| crystal | symmetry | system | functional | remark | result |
|---|---|---|---|---|---|
| Fe<sub>8</sub>Ga | No. 139 | - | GGA-PBEsol | - | B<sub>0</sub> 187 GPa |
| ScSeS | P-1 | - | HISS | - | computed lowest direct bandgap 2.476 eV |
| brownmillerite Al<sub>2</sub>Ca<sub>2</sub>O<sub>5</sub> | - | zinc-for-calcium substitution, 1 out of 8 | evGW0@r2SCAN | - | computed widest DOS gap near the Fermi level E<sub>F</sub> 5.700 eV; computed E<sub>gap</sub> (HOMO-LUMO) 5.700 eV |
| Pt<sub>4</sub>V | No. 87 | (110) face, 13.0 Å thick film | MEAM (force field) | - | specific surface energy 2.8 J m-2 |
| In<sub>5</sub>N<sub>6</sub>Sc | No. 156 | neutral vacancy on the indium sublattice (site 5 of 5), 36 atoms per supercell | MVS | - | computed widest DOS gap near the Fermi level E<sub>F</sub> 0.202 eV; computed E<sub>gap</sub> (HOMO-LUMO) 0.202 eV |
| AsCaLi | No. 129 | - | GGA-PBEsol | without LO-TO splitting | ω<sub>max</sub>(Γ) 412 cm-1 |
| Ba<sub>2</sub>CuO<sub>4</sub> | No. 139 | cobalt-for-copper substitution, 1 out of 5 | r²SCAN | - | DOS near E<sub>F</sub> (about ±0.4 eV) 0.438 states/eV per atom; degree of spin polarisation around E<sub>F</sub> -27.90 %; net spin magnetisation per cell 3.354 μB; highest spin moment of any atom 2.090 μB |
| Ti3Ta2Al2C3 | R3m | Zn substituting for Al (next to 6 Al, 3 Ta and 3 Ti), 1 in 8 | HSE | - | DOS near E<sub>F</sub> (about ±0.4 eV) 0.258 states/eV per atom |
| Al<sub>4</sub>CoNiRu<sub>2</sub> | No. 123 | palladium-for-ruthenium substitution (site 1 of 2), 1 out of 8 | HSE12s | - | DOS near E<sub>F</sub> (about ±0.4 eV) 0.156 states/eV per atom |
| Mg2SnSiAs4 | I-4 | In substituting for Mg (site 2 of 2), 1 in 10 | r2SCAN+D3(BJ)-ATM | - | substitutional energy 1.7 eV |
| RhPO5 | C2/c | neutral O vacancy (site 2 of 3), 28-atom cell | HISS | - | net spin magnetisation per cell 0.000 μB; highest spin moment of any atom 0.932 μB |
| α-C<sub>2</sub>Y | - | tungsten-for-yttrium substitution, 1 out of 16 | HSE | - | substitutional energy 4.7 eV |
| Pt<sub>2</sub>Si<sub>2</sub>Zr | No. 129 | (100) face, 5.8 Å thick film | r2SCAN+SOC | - | work function Φ 4.7 eV |
| Br<sub>4</sub>Cl<sub>8</sub>CsRb<sub>3</sub>Te<sub>2</sub> | No. 115 | - | HSE | - | density 3.349 g/cm3; average nearest-neighbor distance 2.852 Å; cell parameter a 7.602 Å; c-axis lattice parameter 10.71 Å; mean bond length at the Cs site for 12-fold coordination 3.823 Å; mean bond length at the Rb site for 12-fold coordination 3.789 Å |
| Hf<sub>4</sub>InRh | No. 123 | - | PET-OMat-S (machine-learned potential) | - | minimum optical phonon frequency ω<sub>min</sub> at the Γ point (imaginary modes negative) 56.33 cm-1 |
| O<sub>4</sub>SiZr | No. 141 | vanadium-for-silicon substitution, 1 out of 8 | GGA-PBEsol | - | net spin magnetisation per cell 1 μB; highest spin moment of any atom 0.679 μB |